nickel oxide NiO (R3̄m, #166), substitutional Ge impurity at the O site, 1 out of 32
functional: DFT-PBEsol
lattice constant a: 2.949 Å
lattice constant c: 7.106 Å
mean distance from the doped site to its 6 nearest neighbours: 2.169 Å
change in volume per atom: 2.070 %

zirconium titanium nitride ZrTi₆N₇ (R3̄m, #166), substitutional F impurity at the N site (site 1 of 4), 4.76% F substitution
functional: DFT-PBEsol
lattice constant a: 3.012 Å
lattice constant c: 52.06 Å
mean distance from the doped site to its 6 nearest neighbours: 2.350 Å
change in volume per atom: 0.845 %

tetragonal BaWO₄, substitutional Ir impurity at the W site, 1 out of 4
functional: DFT-r2SCAN
lattice constant a: 5.652 Å
lattice constant c: 12.72 Å
mean distance from the doped site to its 4 nearest neighbours: 1.817 Å
change in volume per atom: 0.419 %

Ta-Co-Al compound TaCo₂Al (Fm3̄m, #225), substitutional In impurity at the Ta site, 1 out of 8
functional: DFT-r2SCAN
lattice constant a: 5.926 Å
mean distance from the doped site to its 8 nearest neighbours: 2.630 Å
change in volume per atom: 0.248 %